DFT results

With r2SCAN+rVV10, we obtain for rhombohedral Au3Rb3Sb2 (#166) a magnetic moment per atom of 0.00 μB per atom. With HSE06, we obtain for orthorhombic Zn3Sr2O5 (#71) a magnetic moment per atom of 0.00 μB per atom. Calculations on monoclinic Ag2SiS3 (#14) with r2SCAN+D4 yield a magnetic moment per atom of 0.00 μB per atom. With r²SCAN, we obtain for rhombohedral NiSnB2O6 (#148) (remark: the magnetic order is undecided) a magnetic moment per atom of 0.00 μB per atom. With LDA, we obtain for orthorhombic RhGe (#62) a magnetic moment per atom of 0.00 μB per atom. With r2SCAN+D4, we obtain for monoclinic GeSiS3 (#14) a magnetic moment per atom of 0.00 μB per atom. Calculations on rhombohedral In4CdP4S (#160) with HSE06 yield a magnetic moment per atom of 0.00 μB per atom. Calculations on eulytine (Bi4Si3O12) with r2SCAN+rVV10 yield a magnetic moment per atom of 0.00 μB per atom.